DFT results

We ran DFT (r2SCAN) on the Fe_i defect in wurtzite AlN (P63mc, #186) (net charge: +3, unpaired electrons: 1) and found that its on-site force constant of Fe (softest direction) is 20.5 eV/Å², its on-site force constant of Fe (intermediate direction) is 28.8 eV/Å² and its on-site force constant of Fe (stiffest direction) is 28.8 eV/Å².